First-principles data

Q: What does transition-state theory on r2SCAN+rVV10 (no better than guessing on published processes) give for the initial uptake of bis(ethylcyclopentadienyl)ruthenium after the inhibitor hexafluoroacetylacetone (enol) (100 Pa; a full layer wherever it stays) on bare Ru(0001) versus methylated amorphous SiO2 (a model of SiOCH), with 2.8 Si-CH3 and 1.4 OH per nm² (precursor at 10 Pa) (remark: this method missed its lab check on sticking probabilities; first steps on ideal surfaces, not a film's selectivity; one patch of a glass that a learned potential made; the slab may have a lower form; this approach missed its lab check on selectivity; uptake on Ru(0001) is rough; uptake on SiOCH may be too high)?
A: The log10[uptake rate on Ru(0001) / uptake rate on SiOCH] at 250 °C is 13.2 and the log10[uptake rate on Ru(0001) / uptake rate on SiOCH] at 350 °C is 10.2.